According to optB88-vdW//rev-vdW-DF2, the reaction Co(acac)2(g) + SiCl4(g) + 3 H2(g) → CoSi(s) + 2 CH2CCHCCH(g) + 4 HCl(g) + 4 H2O(g) (acac: acetylacetonate) (remark: this method missed its lab check, putting depositions too far uphill) has an electronic reaction energy of 9.62 eV, a reaction free energy with each gas at 1 bar (200 °C) of 5.08 eV, a reaction free energy with each gas at 1 bar (300 °C) of 4.19 eV and a reaction free energy with each gas at 1 bar (400 °C) of 3.30 eV. At the PBEsol ΔSCF on r2SCAN+rVV10 geometries level, a C atom (bonded to 3 H and C) of intact adsorbed BuNH2 on clean Ru(0001) surface (adsorbed at an areal density of 0.99/nm²) (remark: its lab check passed, but had no case like this) shows a core-level C 1s binding energy (from the Fermi level, calibrated to one measured line) of 284.44 eV. According to rev-vdW-DF2//r2SCAN+rVV10, the reaction HF(g) → HF(surface, split or whole) on HfO<sub>2</sub> (amorphous, initially bare) after HF adsorption to a surface coverage of 10.0 per square nanometer (1.20 nm² surface cell) (remark: not checked against measurements; a rebuilt layer, which a real surface needn't reach; one patch of a glass that a learned potential made) has a mean reaction energy (from zero up to this coverage) of -1.38 eV and a mean reaction energy (from 7.5 per nm² up to this coverage) of -1.03 eV. According to r2SCAN-D4//ωB97X-D3(BJ), an intermediate in the gas-phase exchange of ligands between RhCl(CO)<sub>2</sub> and AlI<sub>3</sub> to give RhI(CO)<sub>2</sub> and AlClI<sub>2</sub> (singlet state, old and new bonds both present) (remark: not checked against measurements) has an enthalpy at 298 K relative to the separated reactants of -190.2 kJ/mol. According to DFT (r2SCAN), Cu diffusion via vacancies in tetragonal MoSi<sub>2</sub> (molybdenum disilicide) [I4/mmm] (substituting for Si, as a complex with a vacant Si site) has a Bader charge of Cu (at the transition state) of -0.19 e, a magnetic moment of Cu (at the transition state) of 0.0 μB, a relaxation volume (at the transition state) of 1.2 Å³, a shortest Cu-Si distance (at the transition state) of 2.38 Å and a shortest Cu-Mo distance (at the transition state) of 2.67 Å. At the rev-vdW-DF2 level, loss of the cyclic C(CH<sub>2</sub>)CHCHCHCH ligand from adsorbed Rh(cyclo-C(CH<sub>2</sub>)CHCHCHCH) to the Rh(111) surface, leaving Rh* (remark: this method puts whole depositions too far uphill) shows a reaction energy (each species adsorbed separately) of 0.00 eV. At the DFT (r2SCAN) level, interstitial hydrogen in amorphous indium gallium zinc oxide (In:Ga:Zn = 2:3:1) (averaged over O sites with 2 In + 1 Ga neighbours) (remark: a learned potential made the glass; not checked against measurements) shows an energy relative to the average O site (charge +1) of -0.11 eV. At the B2GP-PLYP-D3(BJ)//ωB97X-D3(BJ) level, the gas-phase DEA pathway from GeCl<sub>2</sub>(PH<sub>3</sub>) to Cl plus a GeCl(PH<sub>3</sub>)⁻ ion consisting of weakly bound subunits (remark: not checked against measurements; a ground state's spin is unsure) shows a thermochemical threshold energy at 0 K of 3.07 eV.